Simulation summary

According to DFT-r2SCAN, the (100) surface of ThCuPO in P4/nmm (11.6 Å film) has a D(E) averaged from about 0.2 eV below to about 0.2 eV above EF of 0.051 states/eV per atom.
According to DFT-r2SCAN, the (11-20) surface of VPdS2 in P-6m2 (7.7 Å film) has a D(E) averaged from about 0.2 eV below to about 0.2 eV above EF of 0.644 states/eV per atom.
According to r2SCAN+SOC, NaPoSe₂(001) surface in I4₁/amd (11.9 Å thick film) has a D(E) averaged from about 0.2 eV below to about 0.2 eV above EF of 0.230 states/eV per atom.
According to DFT-PBEsol, Mg₂Rh₆C(111) surface in Fm-3m (4.5 Å thick film) has a D(E) averaged from about 0.2 eV below to about 0.2 eV above EF of 1.296 states/eV per atom.
At the vdW-DF-cx level, a slab cut parallel to the (010) plane of BaSr₂FeO₅ (~12 Å thick, indexed on the ordered crystal's axes) (remark: doubtful) shows a D(E) averaged from about 0.2 eV below to about 0.2 eV above EF of 0.180 states/eV per atom and a DOS spin polarization near EF of -52.54 %.
According to DFT-r2SCAN, ZrTiB₄(11-20) surface in P6/mmm (7.7 Å thick film) has a D(E) averaged from about 0.2 eV below to about 0.2 eV above EF of 0.407 states/eV per atom.
According to DFT-PBEsol, Co₅Pd(110) surface in P4/mmm (5.4 Å thick film) has a D(E) averaged from about 0.2 eV below to about 0.2 eV above EF of 1.466 states/eV per atom, a DOS spin polarization near EF of -71.77 % and a max. atomic spin moment ms of 1.931 Bohr magnetons.
According to DFT-r2SCAN, a (10-10) film of Ba7Sr4Ca (about 12 Å thick (on the ordered crystal's own axes), with Eu for the outermost Ba) has a D(E) averaged from about 0.2 eV below to about 0.2 eV above EF of 0.921 states/eV per atom, a DOS spin polarization near EF of 5.35 % and a max. atomic spin moment ms of 7.467 Bohr magnetons.
According to DFT-PBEsol, a (100) film of Y2RhNiAl (about 8 Å thick (on the ordered crystal's own axes), with Zn for the outermost Al) has a D(E) averaged from about 0.2 eV below to about 0.2 eV above EF of 0.755 states/eV per atom.
According to DFT-r2SCAN, Au₃Ag₂In(001) surface in P2/m (12.8 Å thick film) (remark: doubtful: the k-mesh, or the interpolation on it, may be too coarse) has a D(E) averaged from about 0.2 eV below to about 0.2 eV above EF of 0.272 states/eV per atom.
At the DFT-r2SCAN level, Co₂Cu₅(100) surface in C2/m (4.1 Å thick film) shows a D(E) averaged from about 0.2 eV below to about 0.2 eV above EF of 0.530 states/eV per atom, a DOS spin polarization near EF of -35.21 % and a max. atomic spin moment ms of 2.015 Bohr magnetons.
At the r2SCAN+SOC level, ZrTaRu in I4mm shows a D(E) averaged from about 0.2 eV below to about 0.2 eV above EF of 0.366 states/eV per atom and an average electron speed at the Fermi level of 5.919 10⁵ m/s.
At the TM level, U₂Ir₂In(100) surface in P4/mbm (3.8 Å thick film) shows a D(E) averaged from about 0.2 eV below to about 0.2 eV above EF of 1.535 states/eV per atom, a DOS spin polarization near EF of 47.89 % and a max. atomic spin moment ms of 2.162 Bohr magnetons.
At the HISS level, Ti₆Ni₂N(110) surface in C2/m (11.4 Å thick film) shows a D(E) averaged from about 0.2 eV below to about 0.2 eV above EF of 0.430 states/eV per atom.
At the DFT-PBEsol level, D022 VAl₃(100) surface (7.5 Å thick film) shows a D(E) averaged from about 0.2 eV below to about 0.2 eV above EF of 0.684 states/eV per atom, a DOS spin polarization near EF of -4.48 % and a max. atomic spin moment ms of 0.800 Bohr magnetons.
At the DFT-PBEsol level, NiBi4 in P4/nbm shows a D(E) averaged from about 0.2 eV below to about 0.2 eV above EF of 0.488 states/eV per atom.
According to DFT-HSE06, TaTe₂Br₂(110) surface in C2/m (11.1 Å thick film) has a D(E) averaged from about 0.2 eV below to about 0.2 eV above EF of 0.347 states/eV per atom.
According to DFT-PBEsol, Ir₂PdGa₃(110) surface in P4/mmm (10.3 Å thick film) has a D(E) averaged from about 0.2 eV below to about 0.2 eV above EF of 0.454 states/eV per atom.
According to DFT-r2SCAN, the (0001) surface of Ni2Sn3 in P63/mmc (6.2 Å film) has a D(E) averaged from about 0.2 eV below to about 0.2 eV above EF of 0.538 states/eV per atom.
At the DFT-HSE06 level, MgScPd₄Ga₂ in R-3m shows a D(E) averaged from about 0.2 eV below to about 0.2 eV above EF of 0.319 states/eV per atom.
According to DFT-PBEsol, MoPt₂(100) surface in Immm (8.2 Å thick film) has a D(E) averaged from about 0.2 eV below to about 0.2 eV above EF of 0.777 states/eV per atom.
According to DFT-r2SCAN, Mg₄In₄Sn in I4/mmm has a D(E) averaged from about 0.2 eV below to about 0.2 eV above EF of 0.406 states/eV per atom.
At the DFT-PBEsol level, RuBiO₄(001) surface in P2₁/c (3.7 Å thick film) (remark: doubtful) shows a D(E) averaged from about 0.2 eV below to about 0.2 eV above EF of 0.331 states/eV per atom.
According to optPBE-vdW, ZrNiCuAl(11-20) surface in P-6m2 (4.1 Å thick film) has a D(E) averaged from about 0.2 eV below to about 0.2 eV above EF of 0.761 states/eV per atom.